Calculated properties

Formula & Space group & Case & Functional & Remark & Result \\
\hline
wurtzite aluminium nitride & #186 & Ti at the Al position complexed with Si at the Al position (TiAl–SiAl), lowest-energy structure taken separately for each charge & DD-r2SCAN & not checked against measurements & Ω_rel at q = 0 3.7 Å3; strain derivative of the formation energy in charge state 0 under tensile biaxial strain in the (001) plane -154 meV/%; rate of change of the formation energy with uniaxial-stress tensile strain along [100], q = 0, lowest value over orientations -76 meV/%; highest slope of formation energy vs. tensile strain among defect orientations, uniaxial stress along [100], charge 0 -43 meV/% \\
glassy GeSe & - & reaction Ge-Ge + CH3OH → Ge-OCH3 + H-Ge of one molecule with one Ge-Ge bond, mean value for 3 representative bonds & r2SCAN on r2SCAN+rVV10 geometries & barely checked against measurements; a learned potential made the glass; probably about 0.2 eV too low, to judge by coupled cluster on molecules; many such bonds gave no path; at some sites the attacked bond doesn't fully break; at some sites it includes a lasting rearrangement of the glass & saddle-point energy (isolated molecule + pristine glass taken as zero) 2.41 eV \\
β-gallia & - & Ca at the Ga position (CaGa), Ga site surrounded by 6 O atoms averaging 2.00 Å away, m_tot(q = +1) = 2 μB, m_tot(q = 0) = 1 μB, q = 0 not in its ground-state configuration & HISS & such values missed their lab check & Eem^vert (e⁻ capture, initial q = +1) 2.83 eV \\
α-cristobalite SiO2(101) surface with 4.9 single silanol groups per nm² & - & band of the N-H stretch of NH bonded to C and Hf (one mode per cell) at the reacting site after the step O-HfCl3* + MeNH2 → O-HfCl2(NHMe)* + HCl (earlier: HfCl4 binds at O-H and loses Cl as HCl), supercell cross-section 1.6 nm² & PBEsol & another conformer than in r2SCAN+rVV10; the product may have lower forms & ⟨d⟩ of the stretching bonds 1.029 Å \\
initially bare GaAs(110), then modified (added Cl: 8.9 per nm²) & - & recoil ejection of GaCl3 from the surface, kick along the outward normal to the group GaCl3 as a whole, which has 1 Ga-Cl bond to the surface and whose Ga lies 1.78 Å below the highest atom, 1.35 nm² cell at 0 K & r2SCAN & not checked against measurements & rigid separation energy of neutral GaCl3 from the surface (no atoms relaxed) 0.92 eV \\
amorphous indium gallium zinc oxide with an atomic ratio of In:Ga:Zn = 2:3:1 & - & In atom (bonded to 6 O; 3.48 Å from the defect) at interstitial H (charge -1; as a hydroxyl; nearest metals Ga at 2.6 Å, Ga at 2.6 Å, Ga at 2.8 Å, Ga at 3.4 Å and Zn at 3.4 Å) & r2SCAN & not checked against measurements; a learned potential made the glass; it may ionize in a larger cell; metals trap two of the electrons, and in HSE06 such forms are almost never as stable as charge +1; without the cell's charged background, about 0.2 eV higher per unit of positive charge; with the core hole its sign may differ & In 1s XPS binding energy shift (initial-state approximation) referenced to the mean of all In sites in the defect-free film -0.24 eV; In 1s binding energy shift without final-state effects, relative to the same atom in the absence of the defect 0.00 eV \\
Ga3AlP4 & #215 & B at the P position (BP), alloy with ordered site occupancies & r2SCAN & - & net atomic charge of B from Bader analysis, defect charge state 0 -1.03 e; net atomic charge of B from Bader analysis, defect charge state -1 -1.10 e; net atomic charge of B from Bader analysis, defect charge state -2 -1.29 e \\
amorphous indium gallium zinc oxide with an atomic ratio of In:Ga:Zn = 4:1:1 & - & O atom (bonded to 2 In and 1 Ga; 2.92 Å from the defect) at an O vacancy holding one H (charge +1; as H on metal; the missing O was bonded to 2 In, 1 Ga and 1 Zn; nearest metals Ga at 1.6 Å, Zn at 2.1 Å, In at 2.4 Å, In at 2.5 Å and Ga at 3.2 Å) & LAK on r2SCAN geometries & such values missed their lab check; a learned potential made the glass & oxygen-17 quadrupolar coupling C_Q 4.85 MHz \\
pristine Mo(110) & - & C atom (in C5H4; bonded to H and 2 C, and to 2 Mo of the surface; one of 2 alike) of the adsorbed product of the step C5H5* → C5H4* + H* (earlier: Cp is adsorbed alone), surface coverage 0.89 nm⁻² & r2SCAN ΔSCF on r2SCAN+rVV10 geometries & not checked against measurements; the product may have lower forms & core-level C 1s binding-energy shift (relative to C bonded to H and 2 C in gaseous CpH, C-C 1.35 to 1.46 Å, after adding the adsorbate-free surface's work function) -1.04 eV; initial-state part of the C 1s shift (relative to C bonded to H and 2 C in gaseous CpH, C-C 1.35 to 1.46 Å, after adding the adsorbate-free surface's work function) 2.12 eV; final-state (screening) part of the C 1s shift (relative to C bonded to H and 2 C in gaseous CpH, C-C 1.35 to 1.46 Å, after adding the adsorbate-free surface's work function) -3.16 eV \\
otherwise H-covered Si(110) & - & reaction Si(SiH3)4(g) → Si(SiH3)3* + SiH3* (dissociative adsorption) at two bonded surface atoms (bare Si and bare Si), 1.25 nm² cell & r2SCAN+rVV10 & - & Si-Si distance at the transition state (a bond that the reaction forms, shorter of two) 2.40 Å; Si-Si distance at the transition state (a bond that the reaction forms, longer of two) 2.64 Å; Si-Si distance at the transition state (a bond that the reaction breaks) 2.53 Å \\
amorphous indium-zinc oxide (5:1 In:Zn) & - & O atom (bonded to 3 In at 2.06 to 2.17 Å), quenched, defect-free, sample ID 5 & HSE06 on r2SCAN geometries & such values missed their lab check; a learned potential made the glass & oxygen-17 quadrupolar coupling C_Q 5.59 MHz \\
gaseous Zn(SMe) & - & name: (methanethiolato)zinc & G0W0@ωB97X-D3(BJ)//ωB97X-D3(BJ) & not checked against measurements & EB of occupied level 1 (numbered from the HOMO, degenerate levels grouped) 7.9 eV; EB of occupied level 2 (numbered from the HOMO, degenerate levels grouped) 8.8 eV; EB of occupied level 3 (numbered from the HOMO, degenerate levels grouped) 10.1 eV; EB of occupied level 4 (numbered from the HOMO, degenerate levels grouped) 10.8 eV; EB of occupied level 5 (numbered from the HOMO, degenerate levels grouped) 12.5 eV; EB of occupied level 6 (numbered from the HOMO, degenerate levels grouped) 14.9 eV \\
amorphous gallium-zinc oxide (1:5 Ga:Zn) & - & Zn atom (bonded to 4 O; 3.66 Å from the defect) at an O vacancy holding two H (charge +2; as one H on metal and a hydroxyl; the missing O was bonded to 4 Zn; nearest metals Zn at 1.9 Å, Zn at 2.0 Å, Zn at 2.4 Å, Zn at 2.7 Å and Zn at 3.5 Å) & HSE06 on r2SCAN geometries & such values missed their lab check; a learned potential made the glass; the sign means little, as η is near 1 & zinc-67 quadrupolar coupling C_Q -26.9 MHz \\
vanadium aluminium carbide & #194 & vacancy-mediated migration of K, replacing aluminum, with an aluminum-site vacancy as its partner & optB86b-vdW on r2SCAN geometries & the same calculation in r2SCAN missed its lab check & Ea for diffusion at constant cv 0.28 eV \\
inward diffusion of F at the Ir(111) surface & - & 1.7 F atoms/nm², from its most stable site on the surface to that 2.15 to 4.3 Å deep & BEEF-vdW + harmonic transition-state theory on rescaled rev-vdW-DF2 geometries and vibrations & not checked against measurements; the saddle leads to a state with a displaced host atom & log10 k (k in s⁻¹) at 200 °C -56.0; log10 k (k in s⁻¹) at 300 °C -44.1; log10 k (k in s⁻¹) at 400 °C -35.7 \\
SiH2CH3 adsorbed on the Br-precovered (6.4 nm⁻²), Si-terminated (112) surface of tetragonal WSi2 & - & cell cross-section 1.24 nm^2 & rev-vdW-DF2 & the surface itself rearranges; the layer has a lower arrangement that the search missed & net Bader charge of the adsorbate -0.22 e; adsorbate-induced work function change -0.23 eV; highest-frequency harmonic mode of the adsorbate 3061 cm-1 \\